Calculated properties

Q: What does r2SCAN+rVV10 shifted to the HSE06 gap give for K<sub>3</sub>Ce<sub>2</sub>NpSe<sub>6</sub> (C2/m)?
A: The computed absorption onset relative to the band gap is 0.29 eV, the photon energy hν at the 10 per micron onset of direct absorption is 2.93 eV, the direct absorption coefficient at 589 nm is 0.00 per μm and the ideal solar conversion efficiency of a 0.5 micron thick PV cell without phonon-assisted absorption is 11.3 %.

Q: What does r2SCAN+U give for FeIn2TeO8 (Cmmm)?
A: The D(E<sub>F</sub>) with spin-orbit interaction is 0.11 per eV per atom.

Task: estimate the r2SCAN+U result for NiGa2TeO6 (C2/c).
Answer: mean atomic spin moment of nickel including its induced spin density 2 μ_B

Q: What does r2SCAN give for La<sub>2</sub>AuGe<sub>3</sub> (Fmmm)?
A: The d<sub>NN</sub>(Ge–Ge) is 2.47 Å, the nearest-neighbour Au–Ge distance is 2.50 Å, the nearest-neighbour La–Ge distance is 3.29 Å and the nearest-neighbour La–Au distance is 3.33 Å.

Q: What does r2SCAN+rVV10 give for Rb<sub>6</sub>HBr<sub>3</sub>Cl<sub>2</sub> (C2/m)?
A: The computed band-gap energy is 4.0 eV.

Task: estimate the r2SCAN+rVV10 result for Ba<sub>2</sub>LaYS<sub>4</sub> (P2/m).
Answer: ⟨q<sub>Bader</sub>⟩(Ba) 1.26 e, ⟨q<sub>Bader</sub>⟩(La) 1.70 e, ⟨q<sub>Bader</sub>⟩(Y) 1.90 e and ⟨q<sub>Bader</sub>⟩(S) -1.53 e

Q: What does r2SCAN give for Mg<sub>31</sub>ZnO<sub>32</sub> (Pm-3m)?
A: The ratio of bulk to shear moduli (K/G) is 1.26, the speed of longitudinal sound waves is 9.63 km/s, the sound velocity v<sub>T</sub> (shear mode) is 5.98 km/s, the average sound speed v<sub>avg</sub> is 6.59 km/s, the Debye temperature T<sub>D</sub> is 933 K and the minimum lattice thermal conductivity κ<sub>min</sub> is 2.7 W/(m K).

Task: estimate the r2SCAN+rVV10 result for CsBCl<sub>4</sub> (P4<sub>2</sub>/nmc).
Answer: energy offset between the first and second valence bands 0.00 eV